crystal & symmetry & method & remark & result \\
\hline
BaSr₂Pd & Pnna & DFT-r2SCAN & - & average QTAIM atomic volume of Ba 43.8 Å^3; average QTAIM atomic volume of Sr 45.2 Å^3; average QTAIM atomic volume of Pd 51.9 Å^3 \\
Li₄MnSi₂O₇ & Cc & r²SCAN+U & - & magnetisation μ0M 0.41 T \\
InSbF₄ & P2₁/c & r²SCAN+rVV10 & - & average electron effective mass 1.00 m_e \\
SrAl₂Te₂Se₂ & Cccm & r²SCAN+rVV10 & - & stiffness coefficient c11 87.0 GPa; stiffness coefficient c12 19.3 GPa; stiffness coefficient c13 14.6 GPa; stiffness coefficient c22 47.7 GPa; stiffness coefficient c23 13.8 GPa; stiffness coefficient c33 54.5 GPa \\
Ba2GaSnS5 & Cmc21 & r²SCAN+rVV10 & - & ρλ figure of merit along the worst transport axis 86.6 ×10⁻¹⁶ Ω m² \\
PmPuO4 & R-3m & r²SCAN+U & 4f levels left out & E_above_hull 0.0 meV/atom; theoretical density 9.47 g/cm3; net magnetic moment excluding 4f moments 3 μB per formula unit \\
TaW₅Mo₆ & Immm & DFT-r2SCAN & - & real part ε1 of the complex permittivity for 633 nm light -1.2; imaginary part of the dielectric function at 633 nm 23 \\
LaNd3Al4O12 & R32 & DFT-r2SCAN & - & volume per atom 10.7 Å3/atom \\